First-principles data

Compound, Symmetry, System, Theory, Result, observed
Fe2SBr2, Pnma, -, r2SCAN+rVV10, net magnetization 0.00 μB per atom, -
SnMgSe, Imm2, -, r2SCAN+rVV10, calculated band gap 0.00 eV, -
Tl2Ge2S5, C2/c, -, HSE06, calculated band gap 2.93 eV, Tl2Ge2S5 (phase not stated): band gap 2.6 eV
CuAsF6, R-3, -, r2SCAN, volume 12.9 Å3/atom, -
RhTlO3, Cmcm, "double counting: following, bands: r2scan, kelvin: 600", r2SCAN+DMFT at 600 K, share of the density of states projected onto magnetic ions at the poorer gap edge in dynamical mean-field theory (0 if there is no gap or a wide band sets it) 0.00 %, -
AlBN2, Cmc2_1, -, r2SCAN, formation energy -1.35 eV per atom, -
Pd4Ni2Sc, Cmmm, -, r2SCAN, bulk modulus K 172 GPa, -
MoMn2O6, Pbcn, -, r2SCAN, density 5.37 g/cm³; energy above the convex hull of competing phases 55 meV/atom; energy of cohesion 5.29 eV per atom; density of states at the Fermi energy 0.18 per eV per atom, -